First-principles data

r²SCAN predicts that Lu2Hf2O7 (C2/m) has a specific heat at constant volume at 298 K of 0.264 J/(g K). r²SCAN predicts that MgCr2SnSe6 (R3) has a specific heat at constant volume at 298 K of 0.326 J/(g K). r²SCAN gives Ca2P2S6 (P21/c) a specific heat at constant volume at 298 K of 0.638 J/(g K). r²SCAN gives Cu2CdSiS4 (I-42m) a specific heat at constant volume at 298 K of 0.445 J/(g K). r²SCAN gives kesterite Cu2ZnGeS4 (I-4) a specific heat at constant volume at 298 K of 0.457 J/(g K). r²SCAN gives Na2C2O4N8·3H2O (C2) a specific heat at constant volume at 298 K of 1.11 J/(g K). r²SCAN+rVV10 predicts that Y4TeSe5 (C2/m) has a specific heat at constant volume at 298 K of 0.273 J/(g K). r²SCAN+U gives SrCoP2O7 (P2_1/c) a specific heat at constant volume at 298 K of 0.570 J/(g K).